Computed values

compound & space group & method & net moment [μB/atom] \\
\hline
triclinic (C$_{4}$H$_{4}$N$_{2}$)(I$_{2}$) & P$\bar{1}$ & r2SCAN+D4 & 0.0 \\